Computed values

O interstitial near the amorphous Al2O3/amorphous InGa3Zn2O8 interface, 2.9 Å into the amorphous Al2O3 from interface 2, bonded to 4 Al at charge +2, bonded to 3 Al at charge -2 by TASK (remark: one site in one model; one charge is only metastable; the glass itself may hold the carrier; the same calculation in HSE06 missed its lab check) → thermodynamic charge-state transition energy (+1/0) measured from the valence band top of amorphous InGa3Zn2O8 -0.60 eV
an O vacancy near the interface of amorphous HfO2 on amorphous InGa3Zn2O8, 5.0 Å into the amorphous InGa3Zn2O8 from interface 1, at a site bonded to 2 Ga + 1 Zn by TASK (remark: one site in one model; one charge is only metastable; the glass itself may hold the carrier; includes a wider rearrangement of the stack; a lower structure may be missing; the same calculation in HSE06 missed its lab check) → thermodynamic charge-state transition energy (+2/0) measured from the valence band top of amorphous InGa3Zn2O8 2.88 eV